Task: estimate the PBE+D3(BJ) result for NbWS3Se [P3m1] (under +2% of biaxial strain in the (0001) plane) (remark: doubtful).
Answer: near-Fermi-level density of states (DOS, window half-width ≈ 0.4 eV) 0.374 states/eV per atom

Task: estimate the r2SCAN meta-GGA result for a neutral N interstitial in ZnAl6 [R-3m] (28-atom cell).
Answer: near-Fermi-level density of states (DOS, window half-width ≈ 0.4 eV) 0.331 states/eV per atom

Q: What does DFT (PBEsol) give for the $\mathrm{V_{Sr}}^{0}$ defect in CdSr [Pm$\bar{3}$m, #221] (32-atom cell)?
A: The near-Fermi-level density of states (DOS, window half-width ≈ 0.4 eV) is 0.765 states/eV per atom.

Task: estimate the r2SCAN meta-GGA result for LaBiPb2 [P4/mmm] (remark: doubtful).
Answer: near-Fermi-level density of states (DOS, window half-width ≈ 0.4 eV) 0.629 states/eV per atom

Q: What does DFT (PBE) give for the $\mathrm{I_{Te}}$ defect in MoS$_2$TaTe$_2$ [P$\bar{6}$m2, #187] (1 in 8)?
A: The near-Fermi-level density of states (DOS, window half-width ≈ 0.4 eV) is 0.493 states/eV per atom.

Q: What does optB88-vdW give for the $\mathrm{V_{Ba}}^{0}$ defect in BaNbO$_6$SrZr [F$\bar{4}$3m, #216] (40-atom cell) (remark: doubtful)?
A: The near-Fermi-level density of states (DOS, window half-width ≈ 0.4 eV) is 0.159 states/eV per atom.

Task: estimate the r2SCAN meta-GGA result for B$_6$Y [Pm$\bar{3}$m, #221].
Answer: near-Fermi-level density of states (DOS, window half-width ≈ 0.4 eV) 0.116 states/eV per atom

Q: What does DFT (PBEsol) give for Au substituting for Co (site 4 of 4) in TiTaCo8Cu2 [R3m] (12.5% Au)?
A: The near-Fermi-level density of states (DOS, window half-width ≈ 0.4 eV) is 1.134 states/eV per atom, the spin polarization near the Fermi level is -36.93 %, the cell spin magnetic moment is 4.544 μ_B and the maximum spin magnetic moment on a single atom is 1.102 μ_B.

Q: What does DFT (PBE) give for the $\mathrm{Pb_{Sn}}$ defect (site 2 of 2) in AuCu$_5$Sn$_2$ [Amm2, #38] (12.5% Pb)?
A: The near-Fermi-level density of states (DOS, window half-width ≈ 0.4 eV) is 0.285 states/eV per atom.

Q: What does DFT (PBEsol) give for the $\mathrm{Ta_{Nb}}^{0}$ defect in N$_3$Nb$_2$Ta [P$\bar{6}$m2, #187] (24-atom cell)?
A: The near-Fermi-level density of states (DOS, window half-width ≈ 0.4 eV) is 0.104 states/eV per atom.

Task: estimate the DFT (PBEsol) result for the $\mathrm{Nb_{Ta}}$ defect in MoN$_2$Ta [P$\bar{6}$m2, #187] (1 in 9).
Answer: near-Fermi-level density of states (DOS, window half-width ≈ 0.4 eV) 0.423 states/eV per atom

Task: estimate the revPBE+D3(BJ) result for a neutral Li interstitial in Si2CGe [P-4m2] (32-atom cell).
Answer: near-Fermi-level density of states (DOS, window half-width ≈ 0.4 eV) 0.158 states/eV per atom

Q: What does DFT-LDA give for the $\mathrm{Sn_{Ti}}$ defect in fluorite-type H$_2$Ti (1 in 16)?
A: The near-Fermi-level density of states (DOS, window half-width ≈ 0.4 eV) is 0.481 states/eV per atom.

Q: What does LAK give for the $\mathrm{V_{Zr}}^{0}$ defect in ordered Hf$_{0.5}$Zr$_{0.5}$Mo$_2$ [F$\bar{4}$3m, #216] (24-atom cell)?
A: The near-Fermi-level density of states (DOS, window half-width ≈ 0.4 eV) is 0.706 states/eV per atom.

Task: estimate the DFT (PBE) result for HfN$_2$Sc [P4/mmm, #123].
Answer: near-Fermi-level density of states (DOS, window half-width ≈ 0.4 eV) 0.210 states/eV per atom, highest phonon frequency at q = 0 for the cell used in the calculation 496.0 cm⁻¹ and mixing enthalpy with respect to Fm$\bar{3}$m HfN and Fm$\bar{3}$m ScN -85.05 meV per atom

Task: estimate the DFT (PBE) result for the $\mathrm{Hf_{Ti}}^{0}$ defect (site 1 of 2) in HfO$_8$Ti$_2$W [Cmm2, #35] (24-atom cell).
Answer: near-Fermi-level density of states (DOS, window half-width ≈ 0.4 eV) 0.365 states/eV per atom, spin polarization near the Fermi level 37.81 %, cell spin magnetic moment 1.977 μ_B and maximum spin magnetic moment on a single atom 0.860 μ_B